With LAK on r2SCAN geometries, we obtain for an In atom (bonded to 6 O; 2.77 Å from the defect) at interstitial H (charge -1; as a hydroxyl; nearest metals In at 2.6 Å, Zn at 2.7 Å, In at 2.7 Å, In at 2.7 Å and In at 2.8 Å) in amorphous In-Ga-Zn oxide (In:Ga:Zn = 2:1:2) (remark: such values missed their lab check, which had only other elements; a learned potential made the glass; it may ionize in a larger cell; metals trap two of the electrons, and in HSE06 such forms are almost never as stable as charge +1; includes a lasting rearrangement of the glass) a ¹¹⁵In NQCC (C_Q) of -202 MHz.

Calculations on adsorbed InCl3 on clean TiN(100) (molecular adsorbate, areal density 0.86 nm⁻²) with r2SCAN+rVV10 (remark: partly dissociated, with a bond stretched by over 18%) yield a deformation energy of the substrate of 0.83 eV, an adsorbate preparation energy of 4.09 eV, an interaction energy between the deformed adsorbate and the deformed surface of -9.19 eV, a nonlocal dispersion contribution to the adsorption energy of -0.46 eV, an adsorption-induced change in zero-point energy of 0.01 eV and a maximum adsorbate vibrational wavenumber (harmonic approximation) of 312 1/cm.

With rev-vdW-DF2, we obtain for the surface reaction cyclo[CCCCH(O)CHCH](a) → CCHCHCH(O)CC(a) on the Mo(321) facet (remark: not checked against measurements) a reaction energy at infinite separation of the adsorbed species of -0.53 eV.

With ωB97M-V/SMD//B3LYP-D4 with no outer waters, we obtain for the neutral complex [Sb(C2H6O7P2)(OH)(H2O)] in water (seesaw, singlet, ligand bound by 2 phosphoryl O, protonated at alcohol O and phosphoryl O ×2; ligand, in any protonation state: 1-hydroxyethane-1,1-diphosphonate) a lowest Wiberg bond order from Sb to the ligand's phosphoryl O of 0.48, a highest Wiberg bond order from Sb to the ligand's phosphoryl O of 0.56, a Sb-OH bond order (Wiberg) of 0.69 and a Wiberg bond index (WBI) of the Sb–water bond of 0.24.

With r2SCAN with semicore states, we obtain for an In atom (bonded to 5 O at 2.05 to 2.22 Å) in amorphous InGaZnO4 (cooled at 3 K/ps) (defect-free, quenched sample 7) (remark: such values missed their lab check, which had only other elements; a learned potential made the glass) a ¹¹⁵In NQCC (C_Q) of 110 MHz.

With DD-PBE0, we obtain for N on O's site in amorphous In-Ga-Zn oxide (In:Ga:Zn = 5:1:3) (at an O site originally bonded to Ga at 1.85 Å, Zn at 1.94 Å, Zn at 1.95 Å) (remark: a learned potential made the glass; not checked against measurements, and a related check on crystals missed; a single hole may be bound too weakly; one site in one model) an effective U of the defect of 0.02 eV.

Calculations on a lone Mo atom adsorbed on Cu(111) with both in-plane lattice constants expanded by 3% with PBEsol (remark: not checked against measurements) yield a lowest hopping diffusion barrier of 0.018 eV.

With r2SCAN, we obtain for an In atom (bonded to 5 O; 3.18 Å from the defect) at an O vacancy holding two H (charge +2; as one H on metal and a hydroxyl; the missing O was bonded to 2 In and 1 Zn; nearest metals Zn at 1.9 Å, In at 2.0 Å, In at 2.3 Å, In at 3.2 Å and In at 3.4 Å) in amorphous indium-zinc oxide (1:1 In:Zn) (remark: not checked against measurements; a learned potential made the glass; without the cell's charged background, about 0.2 eV higher per unit of positive charge; with the core hole its sign may differ) an initial-state In 1s core-level binding energy shift relative to the In average in the defect-free film of 0.21 eV and an initial-state In 1s core-level binding energy shift relative to the same atom in the defect-free structure of -0.08 eV.

Calculations on the 12 In atoms in amorphous In-Ga-Zn oxide (In:Ga:Zn = 1:1:4) (defect-free, quenched sample 3) with r2SCAN (remark: not checked against measurements; a learned potential made the glass) yield an initial-state In 1s core-electron binding energy (CEBE) relative to the mean of all In atoms, averaged across the 8 with bonds to 5 O of 0.09 eV and an initial-state In 1s core-electron binding energy (CEBE) relative to the mean of all In atoms, averaged across the 4 with bonds to 6 O of -0.18 eV.

With HSE06 (relaxed in HSE06), we obtain for interstitial N2 in an amorphous In–Ga–Zn oxide with atomic ratio In:Ga:Zn = 2:1:1 (site next to a void, relaxing at q = 0 to an N2 molecule with no N–metal bonds, Fermi level at the CBM, referenced to gas-phase N2) (remark: a learned potential made the glass; not checked against measurements; without dispersion; one site in one model) an E_f (q = 0) of 1.48 eV.

With ωB97M-V//ωB97X-D3(BJ), we obtain for gaseous MoBr3 (name: molybdenum tribromide) a Mo 4d contribution to the hole orbital after ionisation without geometry relaxation of 66 %, a Br 4p contribution to the hole orbital after ionisation without geometry relaxation of 32 % and a r.m.s. radius of the orbital that loses an electron on vertical ionisation of 1.7 Å.

With r2SCAN, we obtain for a free-standing wire, 1.85 nm across and running along [100], of AlIr [Pm-3m] (60 atoms per unit cell, composition Al30Ir30) a fraction of bulk bonds broken in the ideal cut (bond cutoff 3.11 Å) of 14 % and a fraction of atoms with CN < CN_bulk in the ideal bulk-truncated structure of 47 %.

With ωB97M-V//r2SCAN+rVV10, we obtain for the reaction Al(CH3)3(g) + H* → Al(CH3)2* + CH4(g) (exchange with a surface group; the two bonds swap partners) at a surface Si atom on hydrogen-terminated 4H-SiC(0001) surface (surface supercell of 0.98 nm²) (remark: not checked against measurements) a reactant adsorption energy (negative if bound) of -0.46 eV, an energy change on going from the separated reactants to the separated products of -0.29 eV, an energy change from separated reactants to products still adsorbed on the surface of -0.46 eV and a desorption energy of the gaseous product of 0.17 eV.

With ωB97X-D3(BJ), we obtain for gaseous SnO2⁺ (doublet, cation of: tin dioxide) a harmonic vibrational wavenumber (mode 1 of 4, in increasing order) of 144 1/cm, a harmonic vibrational wavenumber (mode 2 of 4, in increasing order) of 152 1/cm, a harmonic vibrational wavenumber (mode 3 of 4, in increasing order) of 654 1/cm and a harmonic vibrational wavenumber (mode 4 of 4, in increasing order) of 917 1/cm.

Calculations on V_O defect in the interface region of a-HfO2 on a-In2O3 (6.5 Å from interface 2 in a-In2O3, coordinated by 4 In) with HSE06 (remark: one site in one model; not converged with the cell's size; a lower structure may be missing; this method missed its lab check) yield an effective correlation energy U_eff at charge state +1 of -0.86 eV.

Calculations on Li on Al's site in zinc-blende AlAs [F-43m] (in the growth that favours it most, with chemical potentials relative to the elements of -1.14 eV for Li and -1.23 eV for Al) with r2SCAN with HSE06 band edges (remark: not checked against measurements) yield a defect formation energy ΔH_D,q (q = -2, E_F = E_V) of 3.54 eV and a formation energy with the Fermi level at midgap of 1.45 eV.